Simulation summary

Within DFT-r2SCAN, the (100) surface of Cu3Ge (space group I4/mmm) (11.0 Å film) (remark: doubtful) is found to have a DOS near E$_F$ (about ±0.2 eV) of 0.278 states/eV per atom.
The (110) facet of tetragonal AuSn intermetallic (space group P4/mmm, no. 123) (14.6 Å thick film) was studied in WC, where its DOS near E$_F$ (about ±0.2 eV) equals 0.421 states/eV per atom.
Within MS1, Ta2W3Mo2 (space group R-3m) is found to have a DOS near E$_F$ (about ±0.2 eV) of 0.395 states/eV per atom.
The (0001) surface of Mn3Fe (space group P63/mmc) (11.7 Å film) was studied in DFT-PBEsol, where its DOS near E$_F$ (about ±0.2 eV) equals 1.094 states/eV per atom.
Within optB86b-vdW, the (10-10) facet of hexagonal BaMo$_3$Se$_3$ (barium molybdenum selenide) (space group P6$_3$/m, no. 176) (7.7 Å thick film) is found to have a DOS near E$_F$ (about ±0.2 eV) of 0.404 states/eV per atom.
The (110) facet of tetragonal Ta$_3$Ru$_2$Al intermetallic (space group P4/mmm, no. 123) (6.3 Å thick film) was studied in vdW-DF-C09, where its DOS near E$_F$ (about ±0.2 eV) equals 0.746 states/eV per atom.
Within AM05, the (100) facet of monoclinic Fe$_3$Pt$_4$Ni$_2$ intermetallic (space group C2/m, no. 12) (3.9 Å thick film) is found to have a DOS near E$_F$ (about ±0.2 eV) of 1.203 states/eV per atom, an electron spin polarization in an energy window around E$_F$ of -63.12 % and a largest local magnetic moment (spin contribution) of 3.202 μB.
Zr2SSeTe2 (space group Pm) was studied in rVV10, where its DOS near E$_F$ (about ±0.2 eV) equals 0.223 states/eV per atom.
rhombohedral Pd$_2$Te$_3$ (palladium telluride) (space group R-3c, no. 167) was studied in DFT-r2SCAN, where its DOS near E$_F$ (about ±0.2 eV) equals 0.480 states/eV per atom.
tetragonal Mg$_4$PdAl intermetallic (space group I422, no. 97) was studied in DFT (LDA), where its DOS near E$_F$ (about ±0.2 eV) equals 0.322 states/eV per atom.
The (11-20) facet of hexagonal Ti$_4$GaSn intermetallic (space group P-6m2, no. 187) (9.2 Å thick film) was studied in DFT-PBEsol, where its DOS near E$_F$ (about ±0.2 eV) equals 1.158 states/eV per atom.
Within HSEsol+SOC, the (10-10) surface of Zr2PdAl3 (space group P63/mmc) (13.9 Å film) is found to have a DOS near E$_F$ (about ±0.2 eV) of 0.648 states/eV per atom.
The (001) facet of cubic ReAl$_{12}$ intermetallic (space group Im-3, no. 204) (7.5 Å thick film) was studied in DFT-PBEsol (remark: doubtful), where its DOS near E$_F$ (about ±0.2 eV) equals 0.310 states/eV per atom.
Within DFT (LDA), monoclinic HfSeTe (space group P2$_1$/m, no. 11) is found to have a DOS near E$_F$ (about ±0.2 eV) of 0.143 states/eV per atom.
Within r2SCAN+SOC, the (10-10) trigonal Zr$_3$C$_2$N surface (space group P-3m1, no. 164) (8.5 Å thick film) is found to have a DOS near E$_F$ (about ±0.2 eV) of 0.553 states/eV per atom.
Within optB88-vdW, the (11-20) facet of trigonal BaSc$_2$S$_3$ (barium scandium sulfide) (space group P-3m1, no. 164) (7.6 Å thick film) is found to have a DOS near E$_F$ (about ±0.2 eV) of 0.649 states/eV per atom.
The (100) facet of orthorhombic ZrNbSb (zirconium niobium antimonide) (space group Pnma, no. 62) (14.7 Å thick film) was studied in HSEsol, where its DOS near E$_F$ (about ±0.2 eV) equals 0.499 states/eV per atom.
Within DFT (LDA), tetragonal ScFeAl$_2$ intermetallic (space group P4/mmm, no. 123) is found to have a DOS near E$_F$ (about ±0.2 eV) of 1.066 states/eV per atom, an average electron speed at the Fermi level of 2.495 10⁵ m/s and a largest local magnetic moment (spin contribution) of 0.028 μB.
Within DFT-r2SCAN, the (10-10) surface of VIrGa (space group P-62m) (12.4 Å film) (remark: doubtful: the cells may be in different spin or electronic states, so their differences needn't come from the stated change) is found to have a DOS near E$_F$ (about ±0.2 eV) of 0.777 states/eV per atom.
Hf2CrN3 (space group I4/mmm) was studied in r2SCAN+rVV10, where its DOS near E$_F$ (about ±0.2 eV) equals 0.260 states/eV per atom, its electron spin polarization in an energy window around E$_F$ equals 10.16 % and its largest local magnetic moment (spin contribution) equals 3.116 μB.
The (110) facet of tetragonal Sc$_3$Ru$_2$Ir intermetallic (space group P4/mmm, no. 123) (9.0 Å thick film) was studied in DFT-r2SCAN, where its DOS near E$_F$ (about ±0.2 eV) equals 0.726 states/eV per atom.
The (0001) surface of Sc4Ir2Rh (space group R-3m) (7.3 Å film) was studied in DFT-r2SCAN, where its DOS near E$_F$ (about ±0.2 eV) equals 0.593 states/eV per atom.
Within r2SCAN+D3(BJ), the (010) facet of orthorhombic MgZn$_6$Ga$_2$ intermetallic (space group Immm, no. 71) (11.1 Å thick film) is found to have a DOS near E$_F$ (about ±0.2 eV) of 0.312 states/eV per atom.
The (110) facet of tetragonal VPd$_2$Cu intermetallic (space group P4/mmm, no. 123) (5.8 Å thick film) was studied in DFT-PBEsol, where its DOS near E$_F$ (about ±0.2 eV) equals 0.968 states/eV per atom.
Within DFT-HSE06, the (110) facet of tetragonal MgW$_4$Ir$_5$ intermetallic (space group P4/mmm, no. 123) (5.9 Å thick film) (remark: doubtful) is found to have a DOS near E$_F$ (about ±0.2 eV) of 0.513 states/eV per atom.
Within DFT-r2SCAN, the (010) surface of Nb8Ge (space group Fmmm) (9.7 Å film) is found to have a DOS near E$_F$ (about ±0.2 eV) of 0.987 states/eV per atom.
The (001) surface of TiNbSi4 (space group C2/m) (14.3 Å film) was studied in DFT-r2SCAN, where its DOS near E$_F$ (about ±0.2 eV) equals 0.444 states/eV per atom.
A (001)-oriented film of WPd$_4$ intermetallic (approximately 8 Å thick, with Ag on the outermost Pd sites) was studied in DFT (LDA), where its DOS near E$_F$ (about ±0.2 eV) equals 1.058 states/eV per atom.
The (100) facet of monoclinic Co$_3$Ni$_2$O$_8$ (cobalt nickel oxide) (space group C2/m, no. 12) (4.4 Å thick film) was studied in DFT-PBEsol, where its DOS near E$_F$ (about ±0.2 eV) equals 0.704 states/eV per atom, its electron spin polarization in an energy window around E$_F$ equals 44.85 % and its largest local magnetic moment (spin contribution) equals 0.852 μB.
Within DFT-HSE06, the (11-20) surface of BaCa2Zn2Ga2 (space group R-3m) (6.8 Å film) is found to have a DOS near E$_F$ (about ±0.2 eV) of 0.663 states/eV per atom.
A two-dimensional crystal of hexagonal NbTe$_2$ (niobium telluride) (space group P-6m2, no. 187) (2L) was studied in DFT (LDA), where its DOS near E$_F$ (about ±0.2 eV) equals 1.021 states/eV per atom.
Within DFT-HSE06, a (110) film of CoPtCuAl5 (about 8 Å thick, with In for the outermost Al) is found to have a DOS near E$_F$ (about ±0.2 eV) of 0.325 states/eV per atom.